DFT results

Task: estimate the PBEsol on HSE06 geometries result for the point defect $\mathrm{Zn_{Y}}$ in C-type Y$_2$O$_3$ (charge -2, spin 1/2, on the Y site with 6 O at a mean 2.28 Å, about C1 symmetry, nucleus: Zn with 3 O at 2.00 to 2.07 Å, part of the defect and with the most spin) (remark: this charge is never the stable one; the isotropic part lacks core polarization).
Answer: isotropic ⁶⁷Zn hyperfine coupling a 315 MHz and axial ⁶⁷Zn hyperfine coupling b (A∥ = a + 2b) 10.4 MHz

Q: What does DD-PBE0 on HSE06 geometries give for the point defect $\mathrm{Zn_{Sn}}$ in rutile SnO$_2$ (charge +2, spin 2, about C2v symmetry, nucleus: Zn with 4 O at 1.93 to 2.08 Å, part of the defect, 2.33 Å from the atom with the most spin) (remark: a lower, rearranged state exists; the isotropic part lacks core polarization)?
A: The isotropic ⁶⁷Zn hyperfine coupling a is -9.10 MHz and the axial ⁶⁷Zn hyperfine coupling b (A∥ = a + 2b) is 0.77 MHz.

Task: estimate the PBEsol on HSE06 geometries result for the ($\mathrm{Zn_{Ga}}$–$\mathrm{Al_{Ga}}$) defect complex in hexagonal GaN (charge 0, spin 1/2, about C1 symmetry, nucleus: Zn with 4 N at 1.98 to 2.24 Å, part of the defect, 2.24 Å from the atom with the most spin) (remark: the isotropic part lacks core polarization).
Answer: isotropic ⁶⁷Zn hyperfine coupling a -13.6 MHz and axial ⁶⁷Zn hyperfine coupling b (A∥ = a + 2b) 4.82 MHz

Q: What does r2SCAN on HSE06 geometries give for the point defect $\mathrm{Pd_{Zn}}$ in zincite (ZnO) (charge +1, spin 3/2, about C3v symmetry, nucleus: Zn with 4 O at 1.95 to 2.02 Å, 3.24 Å from the atom with the most spin, mean of 3 alike) (remark: the isotropic part lacks core polarization)?
A: The isotropic ⁶⁷Zn hyperfine coupling a is -2.18 MHz and the axial ⁶⁷Zn hyperfine coupling b (A∥ = a + 2b) is 0.26 MHz.

Q: What does PBEsol on HSE06 geometries give for the point defect $\mathrm{Zn_{i}}$ in diamond-cubic Ge (Fd$\bar{3}$m) (at the measured lattice, charge +1, spin 1/2, about Td symmetry, nucleus: Zn with 10 Ge at 2.56 to 2.88 Å, part of the defect and with the most spin) (remark: probably depends on the cell's size; the isotropic part lacks core polarization)?
A: The isotropic ⁶⁷Zn hyperfine coupling a is 683 MHz and the axial ⁶⁷Zn hyperfine coupling b (A∥ = a + 2b) is 0.00 MHz.

Q: What does DD-PBE0 on HSE06 geometries give for the ($\mathrm{V_{N}}$–$\mathrm{Zn_{Al}}$) defect complex in wurtzite AlN (P6$_3$mc) (charge +1, spin 1/2, about Cs symmetry, nucleus: Zn with 3 N at 1.95 to 1.97 Å, part of the defect, 3.38 Å from the atom with the most spin) (remark: the isotropic part lacks core polarization)?
A: The isotropic ⁶⁷Zn hyperfine coupling a is -0.12 MHz and the axial ⁶⁷Zn hyperfine coupling b (A∥ = a + 2b) is 4.89 MHz.